[MACE-MPA-0 (machine-learned potential)] TaNbN2 [P3m1] (remark: without LO-TO splitting): maximum zone-center phonon frequency (no LO-TO splitting) = 480 cm-1
[r2SCAN] BaSnS2 [P21/c], -1% uniaxial strain along [010] (remark: without LO-TO splitting): maximum zone-center phonon frequency (no LO-TO splitting) = 292 cm-1
[PBE] Al2PAs [P3m1] (remark: without LO-TO splitting): maximum zone-center phonon frequency (no LO-TO splitting) = 404 cm-1
[MEAM (force field)] TiN, +1% uniaxial strain along [001] (remark: without LO-TO splitting): maximum zone-center phonon frequency (no LO-TO splitting) = 470 cm-1
[PET-OMat-S (machine-learned potential)] PtAg2Ir3 [No. 99] (remark: without LO-TO splitting): maximum zone-center phonon frequency (no LO-TO splitting) = 193 cm-1
[EAM (force field)] Ti2CoCu [P4/mmm] (remark: without LO-TO splitting): maximum zone-center phonon frequency (no LO-TO splitting) = 268 cm-1
[PBEsol] Cs5NaSe3 [No. 189], on the lattice of Rb5NaSe3 (remark: without LO-TO splitting): maximum zone-center phonon frequency (no LO-TO splitting) = 252 cm-1
[PBE+D3(BJ)] HgMg2SeTe2 [No. 156], -1.2% biaxial strain in the (0001) plane (remark: without LO-TO splitting): maximum zone-center phonon frequency (no LO-TO splitting) = 306 cm-1